First-principles data

EAM (force field) gives Fe3Co2 in I4/mmm, No. 139 an elastic constant C44 of 127.0 GPa, a Poisson's ratio (Hill average) of 0.329, a longitudinal speed of sound in a polycrystal of 5.796 km/s, a transverse speed of sound in a polycrystal of 2.927 km/s and an elastic Debye temperature of 433.7 K.
rev-vdW-DF2 predicts that the (010) surface of AuGaS2 in Cc (4.2 Å film) has a computed smallest direct gap of 1.636 eV.
DFT-PBEsol predicts that a V_Si^0 center in BaAuIn2Si in I4mm, No. 107 (25 atoms per supercell) has a density of states within about 0.4 eV of the Fermi level of 0.434 states/eV per atom.
DFT-HSE06 predicts that a Ba2Ir3O8(110) slab in C2/m, No. 12 (11.1 Å thick film) has an ionization energy of 3.8 eV.